According to DFT-LDA, the (110) BaPt2Sb2 surface (C2/m) (9.5 Å film) has a DOS near E_F (about ±0.2 eV) of 0.534 states/eV per atom.
According to mTASK, the (110) TiIn surface (Pmma) (10.2 Å film) has a DOS near E_F (about ±0.2 eV) of 0.725 states/eV per atom.
At the DFT (r2SCAN) level, the (110) MgRuNiGa surface (F-43m) (10.5 Å film) (remark: doubtful) shows a DOS near E_F (about ±0.2 eV) of 0.608 states/eV per atom.
At the DFT (PBEsol) level, the (001) Pd6Au3In2Sb surface (Immm) (19.3 Å film) shows a DOS near E_F (about ±0.2 eV) of 0.459 states/eV per atom.
According to hybrid DFT (HSE06), the (010) NiAgIn2 surface (Imm2) (8.6 Å film) (remark: doubtful: the cells may differ in a second way, such as a distortion that only some of them made, so their differences needn't come from the stated change) has a DOS near E_F (about ±0.2 eV) of 0.388 states/eV per atom.
At the rVV10 level, a 2D sheet of SnAsTe3 (R3m) (3 layers) shows a DOS near E_F (about ±0.2 eV) of 0.563 states/eV per atom.
At the DFT (r2SCAN) level, the (10-10) surface of RuCoNi2 (R-3m) (6.6 Å film) shows a DOS near E_F (about ±0.2 eV) of 1.266 states/eV per atom, a degree of spin polarisation around E_F of -44.47 % and a largest local spin magnetic moment μ_spin of 2.075 Bohr magnetons.
At the r2SCAN+D3(BJ) level, the (100) NbPd2 surface (I4/mmm) (5.0 Å film) shows a DOS near E_F (about ±0.2 eV) of 0.621 states/eV per atom.
According to HSE12s, Co3PtPd2 (C2/m) has a DOS near E_F (about ±0.2 eV) of 0.260 states/eV per atom, a degree of spin polarisation around E_F of -6.20 % and a largest local spin magnetic moment μ_spin of 2.475 Bohr magnetons.
According to HSE03, the (001) ScHfAg surface (Pnma) (18.1 Å film) has a DOS near E_F (about ±0.2 eV) of 1.148 states/eV per atom.
At the hybrid DFT (HSE06) level, the (110) Ti4CoPd surface (P4/mmm) (8.5 Å film) shows a DOS near E_F (about ±0.2 eV) of 0.474 states/eV per atom, a degree of spin polarisation around E_F of 0.71 % and a largest local spin magnetic moment μ_spin of 1.762 Bohr magnetons.
At the SCAN+rVV10 level, the (111) surface of Rh3Sn (Pm-3m) (9.0 Å film) shows a DOS near E_F (about ±0.2 eV) of 0.927 states/eV per atom.
According to DFT-LDA, Zr5Te4 (I4/m) has a DOS near E_F (about ±0.2 eV) of 0.635 states/eV per atom.
According to DFT (PBEsol), VRh (P2/m) has a DOS near E_F (about ±0.2 eV) of 0.760 states/eV per atom.
According to DFT (PBEsol), the (101) MgHf2Ir3 surface (P4/mmm) (9.0 Å film) has a DOS near E_F (about ±0.2 eV) of 0.518 states/eV per atom.
At the DFT-LDA level, the (100) Ca2Al3 surface (Fdd2) (7.6 Å film) shows a DOS near E_F (about ±0.2 eV) of 0.706 states/eV per atom.
According to DFT (r2SCAN), the (11-20) ScZr2Rh4Zn surface (R-3m) (4.5 Å film) has a DOS near E_F (about ±0.2 eV) of 0.456 states/eV per atom.
At the r2SCAN+SOC level, the (010) surface of TiMo2NbC4 (C2/m) (4.6 Å film) shows a DOS near E_F (about ±0.2 eV) of 0.458 states/eV per atom.
At the DFT (PBEsol) level, the (101) CoNi4Si10 surface (I4/m) (9.1 Å film) shows a DOS near E_F (about ±0.2 eV) of 0.374 states/eV per atom.
According to rev-vdW-DF2, the (110) NbRu5Al4 surface (P4/mmm) (8.6 Å film) has a DOS near E_F (about ±0.2 eV) of 0.812 states/eV per atom.
At the BEEF-vdW level, the (111) Ca2Rh6B surface (Fm-3m) (9.3 Å film) shows a DOS near E_F (about ±0.2 eV) of 0.750 states/eV per atom.
At the DFT (PBEsol) level, the (110) Sr3NiAu surface (C2/m) (12.0 Å film) shows a DOS near E_F (about ±0.2 eV) of 0.835 states/eV per atom.
At the HSE12 level, the (110) Rh2Sn surface (Pnma) (5.0 Å film) shows a DOS near E_F (about ±0.2 eV) of 0.588 states/eV per atom.
At the DFT (PBEsol) level, the (101) ScTa4Fe5 surface (P4/mmm) (8.9 Å film) shows a DOS near E_F (about ±0.2 eV) of 0.935 states/eV per atom, a degree of spin polarisation around E_F of 16.08 % and a largest local spin magnetic moment μ_spin of 1.981 Bohr magnetons.
According to DFT (PBEsol), the (110) surface of Zr3Co2Cu (P4/mmm) (9.0 Å film) has a DOS near E_F (about ±0.2 eV) of 1.052 states/eV per atom.
At the DFT (r2SCAN) level, the (100) surface of ZrPd2Al5 (I4/mmm) (6.1 Å film) (remark: doubtful) shows a DOS near E_F (about ±0.2 eV) of 0.460 states/eV per atom.
At the hybrid DFT (HSE06) level, the (010) surface of PdAg4Sn (C2/m) (6.4 Å film) shows a DOS near E_F (about ±0.2 eV) of 0.306 states/eV per atom.
At the WC level, a (10-11) film of LaZn2As2 (about 10 Å thick (on the ordered crystal's own axes), with Mg for the outermost Zn) shows a DOS near E_F (about ±0.2 eV) of 0.434 states/eV per atom.
According to DFT (r2SCAN), a sheet of HfTe (P4/nmm) (2 layers) has a DOS near E_F (about ±0.2 eV) of 0.629 states/eV per atom.
According to hybrid DFT (HSE06), the (010) surface of TiCoP (Pnma) (3.5 Å film) has a DOS near E_F (about ±0.2 eV) of 0.615 states/eV per atom.
According to rMS-RPBEl, the (100) BaAu surface (Pnma) (16.5 Å film) has a DOS near E_F (about ±0.2 eV) of 0.719 states/eV per atom.
According to r2SCAN-L, LaRh2Si2 (I4/mmm) has a DOS near E_F (about ±0.2 eV) of 0.534 states/eV per atom.